DFT results

| Formula | Symmetry | System | Method | Remark | Result | experiment |
|---|---|---|---|---|---|---|
| Si2CGe | I-42d | - | GGA-PBEsol | - | calculated band gap 0.4 eV | - |
| LiCuHgI4 | P222 | - | GGA-PBE | - | bulk modulus 13 GPa | - |
| HfCrFe2 | P4/mmm | Zr substituting for Hf, 25% Zr | GGA-PBE | - | density of states within about 0.4 eV of the Fermi level 1.186 states/eV per atom | - |
| monoclinic Bi$_4$GeSe$_8$Sn | Cm, monoclinic | - | rev-vdW-DF2 | - | energy of formation -0.4 eV/atom | - |
| O3-CrNaO$_2$ | R$\bar{3}$m, rhombohedral | F$_{\mathrm{O}}$, sublattice concentration 1/14 | GGA-PBEsol | not the ground state | lattice constant a 3.012 Å; lattice constant c 15.84 Å; mean distance from the doped site to its 3 nearest neighbours 2.237 Å; change in volume per atom 1.870 % | - |
| tetragonal Al$_2$NbNi | I$\bar{4}$m2, tetragonal | - | GGA-PBEsol | - | density of states within about 0.2 eV of the Fermi level 0.854 states/eV per atom; mean Fermi velocity 2.904 10⁵ m/s | - |
| monoclinic GeN$_4$Si$_2$ | P2$_1$/m, monoclinic | Si$_{\mathrm{Ge}}^{0}$, 28-atom supercell, elemental reference states | r²SCAN | doubtful: it includes the strain energy of another functional's geometry | defect formation energy -2.4 eV | - |
| Rb2PtCl4 | P4/mmm | Au substituting for Pt, 1 in 4 | r²SCAN | - | net spin moment of the cell 0.999 μB; largest spin moment on one atom 0.432 μB | - |
| (001) tetragonal γ-AlLiO$_2$ surface | - | film thickness 4.7 Å | GGA-PBEsol | - | ionization energy 6.1 eV | - |
| fluorite CdF2 | Fm-3m | (110) surface, 7.7 Å film | PET-OMAD-S (machine-learned potential) | - | surface energy 0.6 J/m2 | - |
| (001) Mo surface | - | film thickness 15.8 Å | optB88-vdW | doubtful: it includes the strain energy of another functional's geometry | surface energy 3.3 J/m2 | Mo (Im-3m): mean surface energy = 1.96 J/m² (solid-vapor, at the melting point) |
| hexagonal MoN | P6$_3$/mmc, hexagonal | W$_{\mathrm{Mo}}$ (site 1 of 2), sublattice concentration 1/16 | DFT-LDA | - | substitution energy 0.2 eV | - |